First-principles data

Formula, Case, Functional, (0/-1) thermodynamic transition level above the valence band edge [eV], (0/-1) thermodynamic transition level below the conduction band edge [eV]
CdI2-type hafnium(IV) sulfide, Sn at the Hf position (Sn_Hf), HSE06, 1.58, 0.26